First-principles data

crystal, system, theory, remark, binding energy (positive if bound) relative to a free Se atom (Fermi level at the VBM of amorphous InGaZnO4) [eV]
an O vacancy with added Se near the interface of amorphous SiO2 on amorphous InGaZnO4, 0.8 Å into the amorphous InGaZnO4 from interface 1, r2SCAN meta-GGA, one site in one model; a lower structure may be missing; includes a wider rearrangement of the stack; not checked against measurements, 2.84